r2SCAN meta-GGA run on amorphous ternary oxide containing indium and gallium in a mole ratio of 1 to 5, O atom (bonded to 1 In and 2 Ga at 1.87 to 2.16 Å) (the higher in coupling of 2 such), defect-free, quenched sample 7 (remark: such values missed their lab check; a learned potential made the glass) finished: ¹⁷O quadrupole coupling C_Q (eQV_zz/h) = 4.92 MHz, asymmetry parameter of the nuclear quadrupole interaction = 0.77
r2SCAN meta-GGA run on amorphous In-Ga-Zn oxide (In:Ga:Zn = 2:3:1), O atom (bonded to 2 In and 2 Ga at 1.84 to 2.30 Å), defect-free, quenched sample 8 (remark: such values missed their lab check; a learned potential made the glass; the sign means little, as η is near 1) finished: ¹⁷O quadrupole coupling C_Q (eQV_zz/h) = 3.35 MHz, asymmetry parameter of the nuclear quadrupole interaction = 0.94
r2SCAN meta-GGA run on amorphous In-Ga-Zn oxide (In:Ga:Zn = 1:2:1), O atom (bonded to 1 In and 2 Ga at 1.83 to 2.19 Å), defect-free, quenched sample 6 (remark: such values missed their lab check; a learned potential made the glass) finished: ¹⁷O quadrupole coupling C_Q (eQV_zz/h) = 5.80 MHz, asymmetry parameter of the nuclear quadrupole interaction = 0.20
LAK on r²SCAN geometries run on a-InGaZnO (In:Ga:Zn = 1:3:6), O atom (bonded to 1 In and 3 Zn; 2.63 Å from the defect) at an O vacancy holding two H (charge 0; as two H on metals; the missing O was bonded to 3 In and 1 Zn; nearest metals Zn at 2.3 Å, In at 2.3 Å, In at 2.4 Å, In at 2.5 Å and In at 3.0 Å) (remark: such values missed their lab check; a learned potential made the glass) finished: ¹⁷O quadrupole coupling C_Q (eQV_zz/h) = -2.53 MHz
HSE06 on r²SCAN geometries run on amorphous In-Ga-Zn oxide (In:Ga:Zn = 3:2:1), O atom (bonded to 2 In and 2 Ga; to 2 In and 1 Ga without the defect; 3.30 Å from the defect) at interstitial H (charge +1; as a hydroxyl; nearest metals Zn at 2.3 Å, Ga at 2.4 Å, In at 2.6 Å, Ga at 3.0 Å and In at 3.0 Å) (remark: such values missed their lab check; a learned potential made the glass) finished: ¹⁷O quadrupole coupling C_Q (eQV_zz/h) = -1.99 MHz
HSE06 on r²SCAN geometries run on amorphous In-Ga-Zn oxide (In:Ga:Zn = 1:4:1), O atom (bonded to 2 Ga and 2 Zn; 3.02 Å from the defect) at interstitial H (charge -1; as a hydroxyl; nearest metals Zn at 2.4 Å, Ga at 2.5 Å, In at 2.6 Å, Zn at 2.7 Å and Zn at 2.7 Å) (remark: such values missed their lab check; a learned potential made the glass; it may ionize in a larger cell; metals trap two of the electrons, and in HSE06 such forms are almost never as stable as charge +1) finished: ¹⁷O quadrupole coupling C_Q (eQV_zz/h) = 4.34 MHz
HSE06 on r²SCAN geometries run on amorphous ternary oxide containing indium and zinc in a mole ratio of 1 to 3, O atom (bonded to 4 Zn; 3.23 Å from the defect) at interstitial H (charge +1; as a hydroxyl; nearest metals Zn at 2.4 Å, Zn at 2.4 Å, Zn at 2.5 Å, Zn at 2.5 Å and In at 3.0 Å) (remark: such values missed their lab check; a learned potential made the glass; includes a lasting rearrangement of the glass) finished: ¹⁷O quadrupole coupling C_Q (eQV_zz/h) = -1.34 MHz
HSE06 on r²SCAN geometries run on amorphous Ga-Zn oxide (Ga:Zn = 5:1), O atom (bonded to 3 Ga at 1.85 to 2.06 Å), defect-free, quenched sample 4 (remark: such values missed their lab check; a learned potential made the glass) finished: ¹⁷O quadrupole coupling C_Q (eQV_zz/h) = 5.45 MHz
HSE06 on r²SCAN geometries run on amorphous ternary oxide containing gallium and zinc in a mole ratio of 1 to 2, O atom (bonded to 1 Ga and 2 Zn; 3.11 Å from the defect) at an O vacancy (charge 0; the missing O was bonded to 1 Ga and 2 Zn; nearest metals Zn at 1.6 Å, Zn at 1.6 Å, Ga at 1.6 Å, Zn at 3.3 Å and Zn at 3.4 Å) (remark: such values missed their lab check; a learned potential made the glass; the sign means little, as η is near 1) finished: ¹⁷O quadrupole coupling C_Q (eQV_zz/h) = -3.95 MHz
LAK on r²SCAN geometries run on a-InGaZnO (In:Ga:Zn = 1:3:2), O atom (bonded to 2 In and 2 Ga; 3.88 Å from the defect) at an O vacancy (charge +2; the missing O was bonded to 2 Ga and 1 Zn; nearest metals Ga at 2.0 Å, Zn at 2.2 Å, Ga at 2.2 Å, Ga at 2.9 Å and Ga at 2.9 Å) (remark: such values missed their lab check; a learned potential made the glass) finished: ¹⁷O quadrupole coupling C_Q (eQV_zz/h) = -2.56 MHz
r2SCAN meta-GGA run on amorphous In-Ga-Zn oxide (In:Ga:Zn = 2:1:3), O atom (bonded to 2 In and 2 Zn; 3.59 Å from the defect) at interstitial H (charge +1; as a hydroxyl; nearest metals Zn at 2.4 Å, Ga at 2.4 Å, In at 2.4 Å, Zn at 2.6 Å and In at 2.7 Å) (remark: such values missed their lab check; a learned potential made the glass; includes a lasting rearrangement of the glass) finished: ¹⁷O quadrupole coupling C_Q (eQV_zz/h) = 6.17 MHz, asymmetry parameter of the nuclear quadrupole interaction = 0.29
HSE06 on r²SCAN geometries run on amorphous In-Ga oxide (In:Ga = 2:1), O atom (bonded to 3 In; 3.28 Å from the defect) at an O vacancy (charge +2; the missing O was bonded to 4 In; nearest metals In at 2.3 Å, In at 2.3 Å, In at 2.5 Å, In at 2.7 Å and Ga at 3.8 Å) (remark: such values missed their lab check; a learned potential made the glass) finished: ¹⁷O quadrupole coupling C_Q (eQV_zz/h) = 4.97 MHz
LAK on r²SCAN geometries run on amorphous ternary oxide containing indium and gallium in a mole ratio of 1 to 1, O atom (bonded to 3 Ga; 3.10 Å from the defect) at interstitial H (charge +1; as a hydroxyl; nearest metals Ga at 2.3 Å, Ga at 2.5 Å, In at 2.7 Å, In at 2.8 Å and Ga at 3.3 Å) (remark: such values missed their lab check; a learned potential made the glass; includes a lasting rearrangement of the glass) finished: ¹⁷O quadrupole coupling C_Q (eQV_zz/h) = 4.75 MHz
LAK on r²SCAN geometries run on amorphous In-Ga oxide (In:Ga = 1:2), O atom (bonded to 1 In and 2 Ga; 2.71 Å from the defect) at interstitial H (charge -1; as H on metal; nearest metals Ga at 1.7 Å, Ga at 1.9 Å, In at 3.3 Å, Ga at 3.4 Å and Ga at 3.4 Å) (remark: such values missed their lab check; a learned potential made the glass; usually not the lowest form at this charge) finished: ¹⁷O quadrupole coupling C_Q (eQV_zz/h) = 4.52 MHz
HSE06 on r²SCAN geometries run on amorphous Ga-Zn oxide (Ga:Zn = 1:1), O atom (bonded to 1 Ga and 2 Zn; 3.09 Å from the defect) at interstitial H (charge -1; as H on metal; nearest metals Zn at 1.6 Å, Zn at 1.8 Å, Ga at 2.8 Å, Zn at 2.9 Å and Zn at 2.9 Å) (remark: such values missed their lab check; a learned potential made the glass; usually not the lowest form at this charge) finished: ¹⁷O quadrupole coupling C_Q (eQV_zz/h) = 3.70 MHz
HSE06 on r²SCAN geometries run on amorphous ternary oxide containing indium and zinc in a mole ratio of 1 to 2, O atom (bonded to 2 In and 2 Zn; 2.65 Å from the defect) at an O vacancy with two H 4.3 Å away (charge 0; as two H on metals; the missing O was bonded to 4 In; the metals nearest to the vacant site are In at 2.2 Å, In at 2.7 Å, In at 2.7 Å, In at 2.9 Å and Zn at 3.0 Å) (remark: such values missed their lab check; a learned potential made the glass; includes a lasting rearrangement of the glass) finished: ¹⁷O quadrupole coupling C_Q (eQV_zz/h) = 2.90 MHz